Crystal & Symmetry & Functional & Remark & Result \\
\hline
ScAgIn & P-62m & DFT (r2SCAN) & - & n(In 5p) per atom summed over filled states 2.7; occupied In 5p band center relative to the Fermi level -2.76 eV \\
ErP5O14 & Pnma & hybrid DFT (HSE06) & 4f levels left out & computed VBM–CBM gap 7.66 eV \\
HgGaSeCl & P3m1 & r2SCAN+rVV10 & - & DOS-weighted average of E − E$_{VBM}$ over occupied Se 4p states -3.66 eV; n(Cl 3p) per atom summed over filled states 5.4; DOS-weighted average of E − E$_{VBM}$ over occupied Cl 3p states -3.22 eV \\
DyErY2N4 & P2/m & r2SCAN shifted to the HSE06 gap & 4f levels left out & computed excess of the optical onset over the energy gap 0.36 eV; threshold energy for direct absorption of 10 per micrometer 1.52 eV; α$_{dir}$(589 nm) 20 per μm; ideal PCE at 0.5 μm absorber thickness (direct transitions only) 22.4 % \\
Mn6Ga2N & P4/mmm & DFT (r2SCAN) & - & lightness in the CIE L*a*b* color space 73; CIELAB red-green coordinate a* 5; CIE 1976 b* coordinate 3; chroma in the CIE L*a*b* colour space 6 \\
PbEuI$_{4}$ & C2/m & r2SCAN+rVV10 & - & volume per atom 43.0 Å³/atom \\
Y$_{4}$Sb$_{3}$Se & Cmmm & r2SCAN+rVV10 & - & modulus of rigidity (G) 44.0 GPa; Young's modulus E 109 GPa; Poisson's ratio σ 0.24; ρ$_{calc}$ 5.90 g/cm3; modulus of hydrostatic compression 69.4 GPa; universal anisotropy factor A$_{U}$ 0.99 \\
BaCaEuSb2 & Cmc21 & r2SCAN+rVV10 & - & μ_Eu 6.93 Bohr magnetons \\
La$_{3}$Zn$_{2}$In$_{3}$ & Cmcm & DFT (r2SCAN) & - & real permittivity ε′ at 633 nm -0.34; Im(ε) at 633 nm 23 \\
Na$_{3}$Mn$_{3}$CrSe$_{8}$ & R$\bar{3}$m & DFT (r2SCAN) & - & magnitude of e²qQ/h at the Mn site 4.16 MHz; highest-frequency Mn NQR line 1.23 MHz; EFG V$_{zz}$ (Cr) 0.34 ×10²¹ V/m²; Cr quadrupolar asymmetry parameter η$_{Q}$ 0.00; magnitude of e²qQ/h at the Cr site 1.23 MHz; highest-frequency Cr NQR line 0.617 MHz \\
Sr$_{2}$Ru$_{2}$P$_{2}$N & C2/m & DFT (r2SCAN) & - & real permittivity ε′ at 633 nm 0.50; Im(ε) at 633 nm 13 \\
Gd2Au5Al10Si2 & I4/mmm & DFT (r2SCAN) & - & n(Gd 5d) per atom summed over filled states 2.2; occupied Gd 5d band center relative to the Fermi level -2.78 eV; n(Gd 4f) per atom summed over filled states 7.1; occupied Gd 4f band center relative to the Fermi level -5.86 eV; n(Au 5d) per atom summed over filled states 9.5; occupied Au 5d band center relative to the Fermi level -6.37 eV \\